{"compound": "monoclinic lanthanum tantalum niobium oxide (La2TaNbO8)", "space_group": "P2", "system": "shear strain of +2.25% between the [100] and [010] directions", "method": "hybrid DFT (HSE06)", "electron effective mass m* [m_e]": 2.56}
{"compound": "cubic ScPb2TaO6", "space_group": "Fm-3m", "method": "MVS", "electron effective mass m* [m_e]": 0.28}
{"compound": "monoclinic magnesium cadmium telluride (MgCd2Te3)", "space_group": "Cc", "method": "hybrid DFT (HSE06)", "electron effective mass m* [m_e]": 0.14}
{"compound": "rhombohedral GeLu4O14Si3", "space_group": "R-3m", "method": "MS-B86bl", "electron effective mass m* [m_e]": 0.49}